Calculated properties

r²SCAN run on rhombohedral AlAsSZn [R3m], ε_biax = +2% in the (10-10) plane (remark: without LO-TO splitting) finished: highest-frequency Γ mode without LO–TO splitting = 391 cm-1
r²SCAN run on trigonal AlIn2P3 [P-3m1] finished: bulk resistivity at room temperature = 71 μΩ-cm
SOGGA run on hexagonal Cd2MnTe3 [P63mc] (remark: not the ground state) finished: net magnetization = 0.8 μ_B/atom
DFT-LDA run on rhombohedral C2TiW [R3m] (remark: doubtful: it includes the strain energy of another functional's geometry) finished: heat of formation = -0.6 eV/atom